Calculations on adsorbed layer of Cl atoms on Al/Co-terminated CoAl(110) (0.91 nm² of surface per periodic cell) with rev-vdW-DF2 yield a Φ at 9.9 adsorbates per nm² of 5.94 eV and a mean Bader partial charge summed over each adsorbate, at 9.9 adsorbates per square nanometer of -0.68 e.